Simulation summary

* Ga2 Ni2 Sr1, (101)-cut slab, approximately 12 Å thick, indexed in the unit cell of the ordered structure: MS-PBEl theoretical band gap 0.00 eV
* Ni4 Si2 Zr3 (P31m, trigonal), neutral Ni monovacancy (V_Ni) (12-fold site), 27-site supercell: HSE12s+SOC density of states within about 0.4 eV of the Fermi level 0.558 states/eV per atom
* As3 Ga4 P1 (Pm, monoclinic), Se substituting for As (Se_As) (site 5 of 6), 1 in every 12 substituted: r²SCAN (remark: doubtful) substitution energy 0.70 eV
* Ga1 Ru2 Y5 (Fmmm, orthorhombic): GAM density of states within about 0.4 eV of the Fermi level 0.847 states/eV per atom
* Ir1 Ni3 Si2 (Pmc2_1, orthorhombic), neutral Si monovacancy (V_Si) (next to 4 Ir and 5 Ni), 24-site supercell: GGA-PBEsol density of states within about 0.4 eV of the Fermi level 0.644 states/eV per atom
* Cu1 In2 Pd5 (Pbam, orthorhombic), Ag substituting for Cu (Ag_Cu), 1 in every 4 substituted: PET-OMat-S (machine-learned potential) substitution energy 0.11 eV
* Ge1 O8 Si1 Sn2 (C2, monoclinic): HSE06@PBE theoretical widest gap near the Fermi level 4.473 eV, theoretical gap between filled and empty levels 4.473 eV
* Ag6 Cs1 Rb1 S2 Te2 (Cm, monoclinic): LDA (remark: doubtful: it includes the strain energy of another functional's geometry) formation energy -0.28 eV/atom
* Ge6 Se8 Sn1 (R-3, rhombohedral), nanosheet, number of layers: 2: rVV10 cleavage energy 0.41 J/m2
* δ-elemental chromium (001), film 8.4 angstroms in thickness: HSE (remark: doubtful: it includes the strain energy of another functional's geometry) surface energy 4.10 J/m2 [observed: Cr (bcc, Im-3m): mean surface energy 2.2 J/m²]
* copper indium disulfide (CuInS2) (Pnma, orthorhombic): r2SCAN+D3(BJ) theoretical smallest direct gap 0.752 eV [observed: CuInS2 (chalcopyrite, I-42d): band gap 1.5 eV]
* Al1 Lu2 Nb1 O7 (Cm, monoclinic), neutral O monovacancy (V_O) (site 4 of 5), 33-atom supercell, referenced to the pure elements: GGA-PBEsol formation energy 6.01 eV
* Cd1 Hg2 Te5 Zn2 (R3m, rhombohedral): HSE formation energy -0.46 eV/atom
* Mn1 Ta4 (I4/m, tetragonal): MACE-MPA-0 (machine-learned potential) shear modulus (Hill average) 68.62 GPa, Young's modulus (Hill average) 187.7 GPa, elastic constant C11 315.2 GPa, elastic constant C12 180.6 GPa, elastic constant C13 199.8 GPa, elastic constant C33 345.5 GPa
* Ca2 Ge3 Mg1 Pt4 (C222, orthorhombic), Cu substituting for Pt (Cu_Pt) (site 2 of 3), 1 in every 12 substituted: PET-OMat-S (machine-learned potential) (remark: doubtful) substitution energy 0.91 eV
* FeMnCo2Ni8 (P-31m): PBEsol+SOC theoretical band gap 0.00 eV